First-principles data

[LMBJ] 1T-platinum disulfide, +1% equibiaxial strain in (10-10): reciprocal of the direction-averaged inverse hole effective mass = 0.663 m_0
[r2SCAN+D3(BJ)] hexachlorobenzene (C6Cl6), +1% equibiaxial strain in (100): reciprocal of the direction-averaged inverse hole effective mass = 3.098 m_0, strain energy = 0.136 meV/atom, mean in-plane stress (negative in compression) = 0.140 GPa
[PBEsol+D3(BJ)] ZnGaAlS4 (I-4, tetragonal), +1.2% equibiaxial strain in (001): reciprocal of the direction-averaged inverse hole effective mass = 0.581 m_0
[WC] Li2HgGeS2Se2 (Fmm2, orthorhombic), +2% equibiaxial strain in (001) (remark: doubtful): reciprocal of the direction-averaged inverse hole effective mass = 0.523 m_0
[r²SCAN] Sr2PbH8 (C2/m, monoclinic) (remark: doubtful): reciprocal of the direction-averaged inverse hole effective mass = 4.285 m_0
[LDA] Ca3SnO5 (I4/mcm): reciprocal of the direction-averaged inverse hole effective mass = 1.663 m_0
[rVV10] C2I4O2Pt2 (C2/c, monoclinic), -1.6% equibiaxial strain in (010) (remark: doubtful): reciprocal of the direction-averaged inverse hole effective mass = 1.932 m_0
[vdW-DF3-opt1] Bi2ScS4Cl (C2/m, monoclinic): reciprocal of the direction-averaged inverse hole effective mass = 0.648 m_0
[TASK] CuSiBiS (R3m, rhombohedral): reciprocal of the direction-averaged inverse hole effective mass = 0.217 m_0, median photon energy hν for optical transitions = 4.000 eV
[rVV10] C11H7N (P21): reciprocal of the direction-averaged inverse hole effective mass = 2.710 m_0
[rVV10] C4H8N10O8 (P-1, triclinic), -1.6% equibiaxial strain in (010) (remark: doubtful): reciprocal of the direction-averaged inverse hole effective mass = 4.262 m_0
[r²SCAN] Ag2GeS3 (Cc, monoclinic): reciprocal of the direction-averaged inverse hole effective mass = 0.372 m_0